Pb3ZrTi2O9 (Pmm2, orthorhombic), -1% biaxial strain in the (001) plane
functional: DFT-PBEsol
longest distance from Ti to its first shell of neighbours: 2.001 Å
strain normal to the (001) plane: 2.252 %